Calculated properties

compound	space group	system	measured	theory	remark	result
Ca₄Sb₂S	I4̄2d	Te(Sb), substituted fraction x = 1/8	-	r2SCAN	-	M_tot per cell 1 μ_B; largest single-site spin moment (m_max) 0.075 μ_B
Ag₂BaGeSeS₃	Cm	-	-	SevenNet-l3i5 (machine-learned potential)	-	ΔHf -0.77 eV per atom
ReCr5	P-1	-	-	HSE06	-	average DOS within approximately ±0.4 eV of the Fermi level 0.553 states/eV per atom
Sc₂Se₃ (scandium(III) selenide)	R3̄	Hf(Sc) (site 3 of 3), substituted fraction x = 1/16	undoped Sc2Se3 (Fddd): band gap 2.13 eV	PBEsol	doubtful: the k-mesh, or the interpolation on it, may be too coarse	theoretical maximum bandgap in the neighbourhood of the Fermi energy 0.671 eV; theoretical HOMO-LUMO energy gap ΔEHL 0.000 eV
La₂BaSe₃	P3̄m1	-	-	AM05	-	average DOS within approximately ±0.4 eV of the Fermi level 0.457 states/eV per atom
Rh₂CoFeAs₄	Cc	-	-	HSE06	doubtful: it includes the strain energy of another functional's geometry	ΔHf -0.27 eV per atom
Mg₃S₂Se	Immm	(010) surface plane, 5.3-Å-thick slab	-	HSE06	-	E_vac − E_VBM 5.80 eV
Ag4CdHgBr8	Amm2	-	-	r2SCAN	-	hole conductivity effective mass (directional harmonic mean) 0.846 m₀; mixing energy relative to Ag₂HgBr₄ and Ag₂CdBr₄ in the I4̄2m structure -0.002 meV atom⁻¹
Au₃TiMg₂	P4/mmm	(110) surface plane, 8.9-Å-thick slab	-	vdW-DF-C09	doubtful: it includes the strain energy of another functional's geometry	specific surface energy 1.52 J m⁻²
Al₆CuNi₃Pt₂	Amm2	Mn(Pt) (next to 8 Al, 1 Cu, 1 Ni and 4 Pt), substituted fraction x = 1/4	-	LDA	-	average DOS within approximately ±0.4 eV of the Fermi level 0.348 states/eV per atom
MoCrCN	P3m1	-	-	LDA	doubtful: it includes the strain energy of another functional's geometry	ΔHf -0.47 eV per atom
TcUC₂	Pnma	(001) surface plane, 5.5-Å-thick slab	-	optPBE-vdW	doubtful: it includes the strain energy of another functional's geometry	specific surface energy 2.80 J m⁻²
AlGa₆As₄Sb₃	P1	neutral Alᵢ, 28-atom simulation cell, with respect to the elemental phases	-	PBEsol	doubtful	formation enthalpy 2.23 eV
ordered Cd₀.₄Zn₀.₆S₀.₂Te₀.₈	R3m	-	-	r2SCAN+rVV10	-	electron effective mass 0.13 m₀
PtTa₄	I4/m	(100) surface plane, 3.5-Å-thick slab	-	r2SCAN+D3(BJ)+SOC	-	specific surface energy 2.89 J m⁻²
NaLi2CrO4	I-42m	-	-	HSE06	-	theoretical HOMO-LUMO energy gap ΔEHL 2.236 eV; largest single-site spin moment (m_max) 0.845 μ_B